Simulation summary

RPBE//r2SCAN+rVV10 gives an inhibitor layer of pivalic acid (bound by tBuCOOH → C5H9O2* + ½ H2) on bare copper(111) (1.48 nm² supercell) (remark: r2SCAN+rVV10 missed its lab check on layers' densities and losses) an areal density at saturation (limit: no sites left, or further molecules bound more than 0.6 eV less strongly than the first) of 2.7 molecules per nm².
optB88-vdW//r2SCAN+rVV10 predicts that an inhibitor layer of 1,2,4-triazole (bound by triazole + OH* → C2H2N3* + H2O) on amorphous SiO2 surface bearing 4.1 OH groups per nm² (1.45 nm² supercell) (remark: r2SCAN+rVV10 missed its lab check on layers' densities and losses; one patch of a glass that a learned potential made; the full layer is unfavourable at 200 °C and 100 Pa; the slab has a lower form; this layer may not form) has an areal density at saturation (limit: no sites left, or further molecules bound more than 0.7 eV less strongly than the first) of 3.4 molecules per nm².
rev-vdW-DF2//r2SCAN+rVV10 gives an inhibitor layer of trichloro(propyl)silane (bound by Si(nPr)Cl3 + H* → SiC3H7Cl2* + HCl) on amorphous Al2O3 with 7.2 OH per nm² (1.11 nm² cell) (remark: r2SCAN+rVV10 missed its lab check on layers' densities and losses; one patch of a glass that a learned potential made; the slab has a lower form) an areal density at saturation (limit: no sites left, or further molecules bound more than 0.8 eV less strongly than the first) of 2.7 molecules per nm².